Calculated properties

Ba2NbTiO6 (P4/mmm) by SCAN → near-Fermi-level density of states (DOS, window half-width ≈ 0.4 eV) 0.215 states/eV per atom
Ge$_7$Hf$_6$Ni$_{16}$ (No. 225), Ge-site Sn (site 2 of 2), 1 in 7 by GGA-PBEsol → near-Fermi-level density of states (DOS, window half-width ≈ 0.4 eV) 0.603 states/eV per atom
Cu$_3$Ni (No. 221) by WC → near-Fermi-level density of states (DOS, window half-width ≈ 0.4 eV) 0.554 states/eV per atom
L21 AlNbRu$_2$ by DFT-LDA → near-Fermi-level density of states (DOS, window half-width ≈ 0.4 eV) 0.125 states/eV per atom